Calculated properties

Cs2GeF2BrCl3 [Fmm2, no. 42] was studied in AM05 (remark: doubtful: it includes the strain energy of another functional's geometry), where its mixing enthalpy with respect to I4/mmm Cs2GeF2Cl4 and I4/mmm Cs2GeF2Br4 equals 1.832 meV/atom.